Relaxed structures from a DFT study of a free-standing (001) film of 6 cation layers cut from antipolar orthorhombic (Pbca) ZrO2; indexed on a 10.1 × 5.3 × 5.1 Å cell, at -3% biaxial strain, bare

They can include metastable forms, forms that only their symmetry keeps from distorting, and reference structures, such as a clean host or a free molecule. Many lattices were held, and may come from another functional. Learned potentials proposed many of the starting structures, and made any amorphous part.

A film (48 O and 24 Zr atoms), relaxed in r2SCAN+rVV10:
72
Lattice="5.1048 0 0 0 9.7664 0 0 0 29.8" pbc="T T F"
O 4.085 0.821 7.015
O 1.71 5.656 7.084
O 1.562 8.489 7.071
O 1.699 2.683 7.314
Zr 0.688 7.074 8.073
Zr 2.845 9.549 8.091
Zr 0.13 1.916 8.172
Zr 2.295 4.29 8.355
O 4.196 3.537 8.653
O 4.173 8.184 8.73
O 1.324 0.644 9.315
O 1.047 5.6 9.533
O 3.549 5.597 9.726
O 3.875 0.868 9.754
O 1.475 7.98 9.82
O 1.317 3.097 9.965
Zr 5.013 9.138 10.597
Zr 4.879 4.372 10.655
Zr 2.353 1.628 11.011
Zr 2.336 6.506 11.037
O 3.711 7.968 11.546
O 3.668 3.069 11.58
O 1.246 0.153 11.984
O 1.227 5.034 12.082
O 3.816 0.575 12.403
O 3.814 5.466 12.387
O 1.408 7.45 12.737
O 1.451 2.504 12.764
Zr 2.742 3.975 13.365
Zr 2.761 8.864 13.36
Zr 0.185 1.264 13.715
Zr 0.202 6.149 13.726
O 4.013 2.739 14.311
O 4.015 7.628 14.293
O 1.295 4.668 14.736
O 1.293 9.56 14.699
O 3.814 0.212 15.101
O 3.813 5.105 15.063
O 1.093 2.145 15.507
O 1.095 7.034 15.489
Zr 4.906 3.624 16.074
Zr 4.922 8.509 16.085
Zr 2.347 0.908 16.44
Zr 2.366 5.798 16.435
O 3.657 7.268 17.036
O 3.699 2.322 17.063
O 1.294 4.307 17.412
O 1.291 9.197 17.397
O 3.881 4.739 17.717
O 3.861 9.619 17.816
O 1.439 6.704 18.22
O 1.396 1.804 18.254
Zr 2.772 3.266 18.763
Zr 2.755 8.144 18.789
Zr 0.228 5.4 19.145
Zr 0.095 0.634 19.202
O 3.791 6.675 19.835
O 3.632 1.791 19.98
O 1.233 8.904 20.046
O 1.559 4.176 20.074
O 4.06 4.172 20.266
O 3.784 9.128 20.484
O 0.934 1.588 21.069
O 0.911 6.235 21.147
Zr 2.813 5.483 21.445
Zr 4.978 7.856 21.628
Zr 2.262 0.223 21.709
Zr 4.42 2.698 21.727
O 3.408 7.09 22.486
O 3.546 1.283 22.729
O 3.399 4.117 22.715
O 1.022 8.952 22.785
